Computed values

| compound | symmetry | system | method | remark | result |
|---|---|---|---|---|---|
| PdSnF6 | #148 | - | PET-MAD-S 1.6 (machine-learned potential) | - | V/N 14 Å^3/atom |
| HfMoSe2Te2 | #164 | at the lattice parameters of HfZrSe2Te2 | optB88-vdW | - | electronic DOS in a window of about ±0.2 eV centered on the Fermi energy 0.420 states/eV per atom |
| MnNiO2 | #65 | P = 12 GPa | SevenNet-0 (machine-learned potential) | - | V/N 10 Å^3/atom |
| CaPdAg4 | F-43m | - | r2SCAN+SOC | - | V/N 19 Å^3/atom |
| ZrSn2GeO8 | #82 | - | PBEsol | - | V/N 11 Å^3/atom |
| Nd2AuZnSi2 | #187 | P = 2 GPa | WC | - | magnetization M 1.2 μ_B/atom |
| IrRhZnAl | F-43m | -0.8% biaxial strain in the (110) plane | HSE06 | - | calculated band gap 0.0 eV |
| HgGaAlSeTe3 | #1 | - | HSE06 | without LO-TO splitting | highest Γ-point phonon frequency 345 cm-1 |
| Fr2NbOF5 | #107 | -1.5% uniaxial deformation along [100] | PBEsol | - | static k value 8 |
| Mg2Si2PSbAs2 | #5 | - | HSE06 | - | mh* (harmonic average over directions) 0.267 mₑ; energy of mixing ΔE_mix (reference states: Mg2Si2PAs3 and Mg2Si2PSb3, both in space group C2) 8.677 meV atom⁻¹ |
| KNa2As | #160 | - | PBEsol | - | V/N 31 Å^3/atom |
| Rb2NaInCl4 | #10 | - | PBEsol | - | minimum optical phonon frequency ω_min at the Γ point (imaginary modes negative) 32.72 cm-1; mean electronic dielectric constant ε∞ 3.018; direction-averaged n(0) 1.737 |
| Au2In2TeSe3 | #5 | - | r2SCAN | - | average of the 4 shortest interatomic distances from the Au site 2.802 Å |
| Zr7Cr | #65 | - | r2SCAN | - | minimum optical phonon frequency ω_min at the Γ point (imaginary modes negative) 33.98 cm-1 |
| InGa2BP4 | Cm | - | r2SCAN | - | ΔEf -0.3 eV per atom |
| CoPt4 | #139 | - | mTASK | - | magnetization M 0.7 μ_B/atom |
| Mo4GeC2Sb | #187 | - | OFR2 | - | electronic DOS in a window of about ±0.2 eV centered on the Fermi energy 0.555 states/eV per atom |
| K2Li2ThS4 | #12 | - | optB86b-vdW | - | ΔEf -1.7 eV per atom |
| ordered NbAs0.125P0.875 | #35 | - | MACE-MPA-0 (machine-learned potential) | - | minimum optical phonon frequency ω_min at the Γ point (imaginary modes negative) 82.99 cm-1 |
| CaF2-type nickel disilicide | - | +3% uniaxial deformation along [110], cell otherwise fixed | vdW-DF2 | - | electronic DOS in a window of about ±0.2 eV centered on the Fermi energy 0.343 states/eV per atom; average Fermi velocity 7.168 10⁵ m/s; E_strained − E_unstrained 6.361 meV atom⁻¹; tension-positive uniaxial stress 4.504 GPa |
| ScInO3 | P63/mmc | - | B1WC | - | calculated minimum direct band gap 3.730 eV |
| In2Ga3AsP4 | R3m | - | PBEsol | - | ΔEf -0.3 eV per atom |
| VInAsF6 | #143 | - | N12-SX | - | highest spin moment of any atom 2.687 μB |
| Pt3Pd3Ag3In2Ga | #35 | - | PBEsol | - | polycrystalline longitudinal sound velocity 4.133 km/s; vt (polycrystal) 1.885 km/s; Debye temperature from elastic wave velocities 251.5 K |
| ordered Rb0.5K1.5O | #115 | - | LDA | - | calculated minimum direct band gap 1.580 eV |
| MgCdHg3S5 | #160 | - | HSE06 | - | calculated minimum direct band gap 1.109 eV |
| ordered Mo0.25W0.75 | #71 | ε_biax = +1% in the (010) plane | PBEsol | - | V/N 16 Å^3/atom |
| Ca2HgZnSe4 | #160 | - | evGW0@r2SCAN | - | calculated minimum direct band gap 1.582 eV |
| Sn2Si2Ge3C | #35 | - | PET-MAD-S 1.6 (machine-learned potential) | - | Hill shear modulus 41.42 GPa; Young's modulus E in the Hill approximation 106.1 GPa; highest Gamma-point phonon wavenumber of the calculated cell 574.4 cm-1; energy of mixing ΔE_mix (reference states: Sn2Si5C and Sn2Ge5C, both in space group Cmm2) -34.06 meV atom⁻¹; Poisson's ratio (Voigt–Reuss–Hill average) 0.280; empirically estimated Vickers hardness 6.254 GPa |
| HfNb2C2N | #156 | - | r2SCAN-L | - | electronic DOS in a window of about ±0.2 eV centered on the Fermi energy 0.318 states/eV per atom |
| La3Ag | #123 | - | PET-OMat-S (machine-learned potential) | - | V/N 32 Å^3/atom |
| SrCu2S2 | #139 | - | r2SCAN | without LO-TO splitting | highest Γ-point phonon frequency 305 cm-1 |